At the DFT-r2SCAN level, Cr1 Hf1 N2 (R-3m) shows a site moments (Cr) of 2.08 μB and a site moments (Hf) of -0.12 μB.
At the DFT-r2SCAN level, Ga3 Hf2 Ru1 (P6<sub>3</sub>/mmc) shows a magnetisation of 0.072 T and a spin polarisation at Fermi level of 39 %.